We ran HSE06 on I<sub>Se</sub> in AgCu<sub>8</sub>Se<sub>6</sub> (silver copper selenide) (R-3, #148) (site fraction 1/12) and found that its density of states within about 0.4 eV of the Fermi level is 0.352 states/eV per atom.